Simulation summary

Calculations on a neutral W-site vacancy (site 1 of 2) in orthorhombic N4NbTiW2 (Amm2) (relative to the pure elements, supercell of 24 atoms) with WC (remark: doubtful: it includes the strain energy of another functional's geometry) yield an energy of formation of 1.8 eV.

Calculations on hexagonal MgPbSSe (P-6m2) with HISS yield a calculated smallest valence-to-conduction band gap at the same k-point of 1.761 eV and a hole eff. mass (directional harmonic avg.) of 0.335 m_e.

Calculations on the (100) surface of AuCuIn (I4mm) (8.5 Å film) with HSE06 (remark: doubtful: it includes the strain energy of another functional's geometry) yield a γ_surf of 0.9 J/m^2.

With HSE06, we obtain for the (100) surface of CaCu9Cd2 (P4/mbm) (12.4 Å film) a density of states within about 0.2 eV of the Fermi energy of 0.226 states/eV per atom.

Calculations on the rhombohedral ordered SrMg0.5Zn0.5 (11-20) surface (R3m) (4.7 Å thick film) with r2SCAN yield a density of states within about 0.2 eV of the Fermi energy of 1.015 states/eV per atom.

With HSE06, we obtain for monoclinic ordered Hf0.25Zr0.75PdGe (Pm) a calculated band gap of 0.0 eV.

Calculations on the tetragonal AlTi3 (100) surface (I4/mmm) (7.9 Å thick film) with r2SCAN yield a γ_surf of 2.0 J/m^2.

Calculations on monoclinic CoInTi2 (C2/m) with r2SCAN yield a density of states within about 0.2 eV of the Fermi energy of 0.812 states/eV per atom.

Calculations on Bi on the Sb site (site 2 of 3) in orthorhombic ordered CoAs0.25Sb0.75 (Pmm2) (sublattice concentration 1/12) with HISS (remark: doubtful: the cells may be in different spin or electronic states, so their differences needn't come from the stated change) yield a density of states within about 0.4 eV of the Fermi energy of 0.420 states/eV per atom.

Calculations on Cl on the Te site (site 3 of 4) in trigonal ordered ZnSe0.5Te0.5 (P3m1) (sublattice concentration 1/12) with PBEsol (remark: doubtful) yield a substitutional energy of 0.5 eV.

With DD-r2SCANH, we obtain for neutral interstitial As in monoclinic Al5As3Se3 (Pm) (33-atom host supercell) (remark: doubtful) a calculated largest E_g near the Fermi energy of 1.033 eV.

Calculations on orthorhombic GaPdPr (Pnma) with TASK yield a net spin moment of 0.8 μB per atom.